Calculated properties

MACE-MPA-0 (machine-learned potential) gives Co₃GeSi₂Ti₃ [P-6] a compression modulus of 186 GPa.

MACE-MPA-0 (machine-learned potential) gives FeGe₂ScTa [C2/m] (at the lattice parameters of ScZrFeGe₂) a compression modulus of 93 GPa.

SevenNet-l3i5 (machine-learned potential) predicts that TlSbF6 [R-3] has a compression modulus of 12 GPa.

PBEsol gives CoNi2Sn3 [P-3m1] (on the lattice of CoNi2Al3) a compression modulus of 448 GPa.

AM05 gives Cl₆GaY [Fm-3m] a compression modulus of 42 GPa.

MACE-MPA-0 (machine-learned potential) predicts that AgErIn [P-62m] has a compression modulus of 65 GPa.

SevenNet-l3i5+D3(BJ) (machine-learned potential) gives Ga₂GeO₆Zn [R3] (at the lattice parameters of ZnIn₂GeO₆) a compression modulus of 32 GPa.

MACE-MPA-0 (machine-learned potential) predicts that RhPdIn2 [Pm-3m] has a compression modulus of 123 GPa.

r2SCAN predicts that Al₃Ga₂InP₆ [R3] has a compression modulus of 86 GPa.

r2SCAN gives Cu₂MgNb [Fm-3m] a compression modulus of 133 GPa.

rVV10 predicts that BaBi₄Br₂O₆ [I4/mmm] has a compression modulus of 46 GPa.

r2SCAN gives NV₈ [P4₂/mnm] a compression modulus of 215 GPa.

r2SCAN gives Ta5V3N8 [Amm2] a compression modulus of 348 GPa.

SevenNet-0 (machine-learned potential) predicts that BiIn₃O₇ [Cmcm] has a compression modulus of 152 GPa.

PET-OMat-S (machine-learned potential) predicts that ZrTaFe3Co [R3m] has a compression modulus of 130 GPa.

BEEF-vdW gives MgSn₂Te₄Zn [P2/m] a compression modulus of 40 GPa.

SevenNet-l3i5+D3(BJ) (machine-learned potential) predicts that magnesium germanium nitride [Cm] has a compression modulus of 152 GPa.

HISS predicts that Ba₄Co [Pm-3m] has a compression modulus of 14 GPa.

PET-MAD-S 1.6 (machine-learned potential) predicts that AlAs₂Ga₅Sb₄ [C2] has a compression modulus of 54 GPa.

PBEsol gives zinc zirconate [R3c] (at the lattice parameters of ZnTiO₃) a compression modulus of 272 GPa.

PET-OMat-S (machine-learned potential) gives C₂RuSc [P4/nmm] a compression modulus of 200 GPa.

PET-OMat-S (machine-learned potential) predicts that AuCs₃K₂Sb₂ [R-3m] has a compression modulus of 14 GPa.

PET-MAD-S 1.6 (machine-learned potential) predicts that CdPb₂SeSn₃Te₅ [Cm] has a compression modulus of 28 GPa.

PET-OMAD-S (machine-learned potential) predicts that Ag₂Ba [P6/mmm] has a compression modulus of 34 GPa.

PET-OMat-S (machine-learned potential) predicts that TiSn4C5 [P3m1] has a compression modulus of 128 GPa.

SevenNet-l3i5 (machine-learned potential) gives C₃Lu₂W₂ [C2/m] a compression modulus of 163 GPa.

PBEsol gives Al₁₀TiW [P312] a compression modulus of 114 GPa.

PET-OMAD-S (machine-learned potential) predicts that AlInN₄Y₂ [Cmmm] has a compression modulus of 155 GPa.

PBEsol predicts that Ni₅PtSi₆ [Pmm2] has a compression modulus of 190 GPa.

PET-OMat-S (machine-learned potential) gives CrPd₂Rh [P4/mmm] a compression modulus of 160 GPa.

MACE-MPA-0 (machine-learned potential) predicts that Co₅Ti₃ [Cmmm] has a compression modulus of 179 GPa.

MACE-MPA-0 (machine-learned potential) predicts that Au₄Sc₃ [I4/mmm] (at the lattice parameters of Sc₃Cu₄) has a compression modulus of 238 GPa.